Computed values

Compound & Symmetry & Method & Calculated smallest direct gap [eV] & experimental value \\
\hline
C16H10HgN4S4 & C2 & TM & 2.710 & - \\
BC8 C & - & MS2 & 3.166 & C (diamond, Fd-3m): smallest direct gap 7.5 eV (approximate) \\